Simulation summary

PdFeMn<sub>2</sub>Ti<sub>4</sub> in I-4m2
functional: DFT-r2SCAN
remark: doubtful: it includes the strain energy of another functional's geometry
enthalpy of mixing ΔH<sub>mix</sub> from the P4/mmm end members Ti<sub>4</sub>Mn<sub>3</sub>Pd and Ti<sub>4</sub>Fe<sub>3</sub>Pd: -10.19 meV per atom